First-principles data

Task: estimate the ωB97M-V/SMD//B3LYP-D4 result for the first intermediate in the aqueous cleavage of the Si-O bond of Si(OH)3-OPO(OH)2 (a cluster model of phosphosilicate glass) by water (helped by H3PO4) (3 further explicit waters, etchant at 1 mol/L, associative path; at this point: adduct).
Answer: Si-O Wiberg bond order (bond to the leaving group) 0.59, intrinsic atomic orbital charge on the central Si 1.89 e and intrinsic atomic orbital charge on the leaving O -0.98 e

Q: What does RPBE//rev-vdW-DF2 give for the H-transfer step from adsorbed CHCHCHCO to the Rh(111) surface, CHCHCHCO* → CCHCHCO* + H* (remark: not checked against measurements)?
A: The reaction energy (each species adsorbed separately) is -0.27 eV.

Q: What does HSE06 on r2SCAN geometries give for an O atom (bonded to 1 In, 1 Ga and 1 Zn; to 2 In, 1 Ga and 1 Zn without the defect; 1.56 Å from the defect) at interstitial H (charge +1; as a hydroxyl; nearest metals Zn at 2.4 Å, In at 2.6 Å, In at 2.7 Å, Zn at 2.8 Å and Ga at 2.9 Å) in amorphous 2:2:1 indium-gallium-zinc oxide (remark: such values missed their lab check; a learned potential made the glass)?
A: The quadrupole coupling C_Q of ¹⁷O is -4.12 MHz.

Task: estimate the rev-vdW-DF2 result for P_Ti in C49-TiSi2(021) (Si termination, site depth 4.2 Å) (axes a < c < b, P relaxes off the site) (remark: the real surface would probably be partly covered by its own adatoms).
Answer: height of P above the clean surface's top atoms -3.62 Å, displacement of P from the lattice site 0.82 Å, distance from P to the nearest Si 2.26 Å, distance from P to the nearest Ti 2.68 Å, Bader charge of P -1.09 e and largest displacement of a host atom 0.26 Å

Q: What does r2SCAN with spin–orbit coupling give for orthorhombic LuNiGa4 (space group Cmcm) (structure optimized with r2SCAN, axes chosen so that b > c > a)?
A: The mean Fermi velocity is 7.71 ×10⁵ m/s.

Q: What does LAK ΔSCF on r2SCAN geometries give for an Al atom (bonded to 4 O at 1.74 to 1.78 Å; 4.9 Å into the amorphous Al2O3 from the electrode's outer plane) in a stack of TiN(001)/a-Al2O3/TiN(001) stack (remark: atoms' shifts narrowly missed their lab check; one small model of the interface; the stack has a lower, rebuilt form; the oxide's binding energies are probably too high)?
A: The core-level Al 2p binding energy (from the Fermi level, calibrated to one measured line) is 75.81 eV.

Task: estimate the HSE06 hybrid DFT result for interstitial H near the interface of amorphous HfO2 on amorphous In3GaZn2O8 (3.0 Å into the amorphous In3GaZn2O8 from interface 1, bonded to 1 O at charge +1, bonded to 2 O at charge -1) (remark: one site in one model).
Answer: net spin moment (charge state 0) 1 μB, intrinsic atomic orbital (IAO) charge of the H atom (charge state 0) 0.05 e and largest Hirshfeld spin of one atom, on H (charge state 0) 0.60 μB

Q: What does detailed balance with unit sticking on rev-vdW-DF2 give for Ir(111) with adsorbed CH3Cl (remark: this method missed its lab check on binding energies)?
A: The log10 of the desorption rate constant in s⁻¹ (200 °C) is 9.8, the log10 of the desorption rate constant in s⁻¹ (300 °C) is 10.7 and the log10 of the desorption rate constant in s⁻¹ (400 °C) is 11.3.

Task: estimate the r2SCAN + T-matrix and Boltzmann transport result for V on Si's site in β-Si3N4 (space group P63/m) (charge -1, 2 unpaired electrons, no free-carrier scattering, averaged over directions) (remark: this method missed its lab check on dopants that give free carriers; the defect's scattering is probably a little low; leaves out scattering by the defect's spin or reorientation; this method makes the pure crystal's conductivity far too high).
Answer: lattice thermal conductivity at 300 K (1e17 defects/cm³) 204 W/(m K), lattice thermal conductivity at 300 K (1e18 defects/cm³) 199 W/(m K), lattice thermal conductivity at 300 K (1e19 defects/cm³) 163 W/(m K), lattice thermal conductivity at 300 K (1e20 defects/cm³) 84.3 W/(m K) and lattice thermal conductivity at 300 K (1e21 defects/cm³) 33.1 W/(m K)

Q: What does B3LYP-D4/C-PCM give for the intermediate in the aqueous cleavage of the Si-O bond of SiH2(OSiH3)-OSiH3 (a cluster model of hydrogen silsesquioxane) by HF2⁻ (3 further explicit waters, etchant at 1 mol/L, associative path; at this point: adduct)?
A: The Si-O distance (bond to the leaving group) is 1.786 Å, the Si-F distance (new bond) is 1.808 Å and the angle between the new bond and the bond to the leaving group is 178 degrees.

Q: What does HSE06 ΔSCF on r2SCAN+rVV10 geometries give for a surface O atom (bonded to H and Si, and to Hf of the adsorbate; level with the adsorbate-free surface's top heavy atom) beside the adsorbed product of the step O-Hf(NEtMe)3* + NH3 → O-Hf(NH2)(NEtMe)2* + HNEtMe (earlier: Hf(NEtMe)4 binds at O-H and loses NEtMe as HNEtMe) on SiO2(101) (α-cristobalite, single SiOH: 4.9 nm⁻²) (areal coverage of 0.61 per square nanometer) (remark: its lab check passed, but had no case like this; the product may have lower forms)?
A: The core-level O 1s binding energy (from the vacuum level of the adsorbate-free surface, calibrated to one measured line) is 538.97 eV and the core-level O 1s binding-energy shift (relative to the substrate's own line) is 1.02 eV.

Q: What does r2SCAN on r2SCAN+rVV10 geometries give for an F atom (in F5Mo; bonded to Mo, and to Hf of the surface; one of 2 alike) of the adsorbed product of the step MoF6 → MoF5* + F* on bare, unpassivated (-111) surface of the monoclinic polymorph of HfO2 (areal coverage of 0.76 per square nanometer) (remark: the product may have lower forms)?
A: The Bader charge of F (ground state) is -0.72 e, the Bader charge of F (with the core hole, counting its charge) is -0.01 e, the adsorbate's gain of Bader electrons with the core hole (which overstates the charge transfer) is 0.32 and the range of the initial-state F 1s shifts over the like atoms (highest less lowest) is 0.24 eV.